Calculated properties

When ScVO4 [P2/c] is calculated with HLE17 (remark: doubtful), the electron band mass is 4.76 m_0.